compound & symmetry & case & theory & energy of substitution [eV] \\
\hline
Mg2BiVO6 & Cmcm & S substituting for O (4-fold site), 1 in 24 & r²SCAN & 3.32 \\